Calculated properties

Task: estimate the r2SCAN+rVV10 result for the reaction MeSO3H → O3SMe* + H* (by O-H scission, opening one of the surface's Si-O bonds; MeSO3H = methanesulfonic acid) on a-SiO2 with an OH site density of 4.1 sites/nm² (slab cell with a surface area of 1.45 nm²) (remark: one patch of a glass that a learned potential made; the slab has a lower form).
Answer: length of the new H-O bond in the product 0.97 Å and length of the new O-Si bond in the product 1.68 Å

Q: What does r2SCAN+rVV10 give for the reaction Ru(CO)3(tmm·H)* + H2 → RuH(CO)3(tmm·H)* + H* (with that H on an atom that held the fragment, and then RuC7H8O3 leaves to the gas) on amorphous Ta2O5 at a coverage of 4.7 OH/nm² after conversion of one O-H* site to O-Ru(CO)3(tmm·H)* by Ru(tmm)(CO)3 with no gaseous byproduct (slab cell with a surface area of 1.27 nm²) (remark: one patch of a glass that a learned potential made; the slab has a lower form)?
A: The length of the new H-O bond in the product is 0.97 Å and the length of the new Ru-H bond in the product is 1.65 Å.

Q: What does r2SCAN+rVV10 give for the reaction Hacac → acac* + H* (by O-H scission; Hacac = acetylacetone (enol)) on a-HfO2 with an OH site density of 6.7 sites/nm² (slab cell with a surface area of 1.19 nm²) (remark: one patch of a glass that a learned potential made)?
A: The length of the new H-O bond in the product is 1.01 Å and the length of the new O-Hf bond in the product is 2.20 Å.

Q: What does r2SCAN+rVV10 give for the reaction C2H5O* → C2H4 + OH* at a full inhibitor layer of ethanol (bound by EtOH + OH* → C2H5O* + H2O; 5.6 per nm²) on Cu2O(100) model of the Cu native oxide, with 5.6 bridging OH sites per nm² (slab cell with a surface area of 1.43 nm²)?
A: The length of the new H-O bond in the product is 0.97 Å.

Task: estimate the r2SCAN+rVV10 result for the reaction C4H9S* → C4H8 + S* + H* at a full inhibitor layer of butanethiol (bound by BuSH + OH* → C4H9S* + H2O; 2.7 per nm²) on a-TiO2 with an OH site density of 4.1 sites/nm² (slab cell with a surface area of 1.46 nm²) (remark: one patch of a glass that a learned potential made; other bonds change too).
Answer: length of the new H-O bond in the product 0.97 Å

Task: estimate the r2SCAN+rVV10 result for the reaction C4H10O3P* + H2O → BuPO3H2 + OH* at a full inhibitor layer of butylphosphonic acid (bound by BuPO3H2 + OH* → PC4H10O3* + H2O; 5.4 per nm²) on a-Al2O3 with an OH site density of 7.2 sites/nm² (slab cell with a surface area of 1.11 nm²) (remark: one patch of a glass that a learned potential made; other bonds change too; the reference surface relaxed to a lower form; the slab has a lower form).
Answer: length of the new H-O bond in the product 1.01 Å and length of the new O-Al bond in the product 1.78 Å

Q: What does r2SCAN+rVV10 give for the reaction BuSH → SBu* + H* (by S-H scission; BuSH = butanethiol) on disordered RuO2 layer on Ru(0001), with 3.8 OH per nm² (a model of ruthenium's native oxide) (1.57 nm² cell) (remark: one patch of a glass that a learned potential made)?
A: The length of the new H-O bond in the product is 1.02 Å.

Q: What does r2SCAN+rVV10 give for the reaction BuPO3H2 → O2P(OH)Bu* + H* (by O-H scission; BuPO3H2 = butylphosphonic acid) on amorphous MoO3 with an OH density of 4.1 nm⁻², as a model of native Mo oxide (slab cell with a surface area of 1.46 nm²) (remark: one patch of a glass that a learned potential made; the path is probably at a poor site)?
A: The length of the new H-O bond in the product is 1.04 Å and the length of the new O-Mo bond in the product is 1.92 Å.